Simulation summary

formula  space group  system  method  remark  result
trigonal RbCdInCl6  P312, #149  neutral Cl vacancy, periodic cell with 27 atoms  r²SCAN+D4  -  net μ_spin per cell 1 μ_B; maximum atom-resolved spin moment 0.313 μ_B
monoclinic BaZrSn2O7  C2, #5  -  SG4  -  orientationally averaged effective hole mass (harmonic average) 2.367 m_e
rhombohedral AgAsO3  R-3, #148  Li-for-Ag substitution, on 1 of 8 sublattice sites  OFR2  -  computed largest gap near E_F 0.770 eV; computed gap between the highest occupied and lowest unoccupied levels 0.770 eV
orthorhombic Ti3Ru  Cmcm, #63  -  r2SCAN  -  lattice parameter a 6.457 Å; unit-cell edge length b 8.968 Å; c-axis lattice parameter 4.307 Å; theoretical density 6.516 g/cm³; average nearest-neighbour interatomic distance 2.641 Å; minimum nearest-neighbour distance 2.627 Å
Cr8Ru5  -  (10-11) surface slab, thickness of about 8 Å, with substitution of the outermost Cr by Ta  r2SCAN  -  DOS near E_F (about ±0.2 eV) 1.141 states/eV per atom
orthorhombic HgZn3Se4  Pmn21, #31  -  HSE06  -  computed largest gap near E_F 1.614 eV; computed gap between the highest occupied and lowest unoccupied levels 1.614 eV
orthorhombic ZrInSb2  Amm2, #38  neutral interstitial H, 24-atom cell, chemical potentials of the pure elements  MS-PBEl  doubtful: it includes the strain energy of another functional's geometry  E_form 0.8 eV
RhPt2  -  (001) surface slab, thickness of about 12 Å, with substitution of the outermost Pt by Pd  HSE06  -  work function 5.1 eV
monoclinic TaSn3S8  C2/m, #12  two-dimensional structure, 1 monolayer  r²SCAN+D3(BJ)  -  work function 5.6 eV
Ni5O8  C2/m  neutral Ni vacancy (site 1 of 3), 26-atom cell  PBEsol  not the ground state; doubtful: the moment doesn't fit the electron count, so bands are partly filled on this k-mesh  DOS near E_F (about ±0.4 eV) 0.668 states/eV per atom; spin polarisation in the vicinity of the Fermi level -18.75 %; net μ_spin per cell 6.253 μ_B; maximum atom-resolved spin moment 0.935 μ_B
tetragonal AlB2P2As(100) surface  I-4m2, #119  film thickness 5.2 Å  SCAN  doubtful: it includes the strain energy of another functional's geometry  surface energy per unit area 1.3 J/m2
triclinic Sn3Ge3Se5Te  P1, #1  neutral Te on the Sn site (next to 5 Se and 1 Te), periodic cell with 36 atoms  PBEsol  -  computed gap between the highest occupied and lowest unoccupied levels 0.000 eV
1T-NbS2  -  Zn-for-Nb substitution, 25% Zn doping  r²SCAN+rVV10  -  DOS near E_F (about ±0.4 eV) 0.324 states/eV per atom
Y5Si3  P63/mcm  Pt substituting for Si, 1 in 12  HSE06  -  substitutional energy -0.2 eV
monoclinic PbAtI  Cm, #8  -  BEEF-vdW  -  energy relative to the composition-weighted average of PbAt2 and PbI2 in their P63mc forms 0.175 meV per atom
orthorhombic Ta2O5  Cmmm, #65  Y-for-Ta substitution, on 1 of 8 sublattice sites  PBEsol  doubtful  substitutional energy 3.1 eV
Cu2AsCl  P3m1  -  r2SCAN  -  V/N 17 Å^3/atom
tetragonal Ca3V2O7  I4/mmm, #139  -  r2SCAN  -  DOS near E_F (about ±0.4 eV) 0.297 states/eV per atom
cubic ZnPbSi  F-43m, #216  -  r2SCAN  -  energy relative to the composition-weighted average of Zn2Si and Pb2Si in their Fm-3m forms 184.9 meV per atom
rhombohedral La8GeSe4S3  R-3m, #166  -  vdW-DF3-opt2  -  DOS near E_F (about ±0.4 eV) 0.492 states/eV per atom
triclinic Sr2B2S5  P1, #1  Sb-for-S substitution (site 5 of 5), on 1 of 20 sublattice sites  r²SCAN+D3(BJ)  doubtful: it includes the strain energy of another functional's geometry  substitutional energy 3.7 eV
orthorhombic HfSnGe2O8  Imm2, #44  neutral Hf on the Ge site (site 1 of 2), 36-atom cell, chemical potentials of the pure elements  TPSS  doubtful: it includes the strain energy of another functional's geometry  E_form -5.4 eV
orthorhombic Sc3Mn2CuPb3  Amm2, #38  -  PET-OMat-S (machine-learned potential)  -  Debye temperature (elastic) 223.6 K
monoclinic ZnMoO4(110) surface  P2/c, #13  film thickness 7.2 Å  HSE06  -  ionization potential (IP) 9.0 eV
tetragonal Cd3HgTe4  I-42m, #121  Al-for-Cd substitution (site 2 of 2), on 1 of 15 sublattice sites  PBEsol  doubtful  substitutional energy 0.5 eV
monoclinic Li2CoSnS4  Pc, #7  -  PBEsol  -  maximum atom-resolved spin moment 2.131 μ_B
trigonal In5Ga2AlN8  P3m1, #156  neutral Ga vacancy (site 2 of 2), 48-atom cell, chemical potentials of the pure elements  SevenNet-0 (machine-learned potential)  -  E_form 6.2 eV
orthorhombic Pd6Al5(001) surface  Immm, #71  film thickness 19.3 Å  v2-sregTM  -  DOS near E_F (about ±0.2 eV) 0.392 states/eV per atom
monoclinic Pt3TeSe3S2  Cm, #8  -  TM  doubtful: it includes the strain energy of another functional's geometry  heat of formation -0.4 eV per atom
trigonal NaSrVF6  P312, #149  neutral F vacancy, 27-atom cell, chemical potentials of the pure elements  PBEsol  -  E_form 5.5 eV
In2B2PAs3  Cm  neutral As-on-B antisite (site 1 of 2), 32-atom cell, from the pure elements  r2SCAN  -  E_form 0.5 eV
rhombohedral TiCl2  R3m, #160  two-dimensional structure, N = 2 layers  rVV10  -  orientationally averaged effective hole mass (harmonic average) 0.666 m_e